DFT results

According to a switching path (energies and Berry phases in r2SCAN+U), TaFePb2O6 (space group R3, rhombohedral) has an ideal switching field of 2.0 MV/cm.